Calculated properties

CCSD(T)//ωB97X-D3(BJ) run on gas-phase HfF₂(NH₃) fragmentation yielding HfF₂ and NH₃ (remark: not checked against measurements; the spin-orbit correction may lower a closed shell slightly too much) finished: bond strength (BDE, 0 K) = 0.85 eV
PBE0-D3(BJ)//ωB97X-D3(BJ) run on gas-phase C₂HF fragmentation yielding CF and CH, parent molecule: fluoroacetylene (remark: not checked against measurements) finished: bond strength (BDE, 0 K) = 7.64 eV
CCSD(T)//ωB97X-D3(BJ) run on the gas-phase dissociation AsH(CF3) → As(CF3) + H (remark: not checked against measurements) finished: bond strength (BDE, 0 K) = 2.91 eV
r²SCAN-D4//ωB97X-D3(BJ) run on reaction SiFBr₂I(g) → SiBr₂I(g) + F(g) (remark: not checked against measurements) finished: bond strength (BDE, 0 K) = 6.14 eV
PBE0-D3(BJ)//ωB97X-D3(BJ) run on gas-phase dissociation i-C3F7OCH3 → (CF3)2CFOCH2 + H, parent molecule: heptafluoroisopropyl methyl ether (remark: not checked against measurements) finished: bond strength (BDE, 0 K) = 4.08 eV
PBE0-D3(BJ)//ωB97X-D3(BJ) run on gas-phase dissociation GaCl2(OtBu) → GaCl(OtBu) + Cl (remark: not checked against measurements) finished: bond strength (BDE, 0 K) = 4.12 eV
PBE0-D3(BJ)//ωB97X-D3(BJ) run on reaction CFBr₃(g) → CBr₃(g) + F(g) (remark: not checked against measurements) finished: bond strength (BDE, 0 K) = 4.27 eV
CCSD(T)//ωB97X-D3(BJ) run on reaction ZnHF(g) → ZnF(g) + H(g) (remark: not checked against measurements) finished: bond strength (BDE, 0 K) = 3.48 eV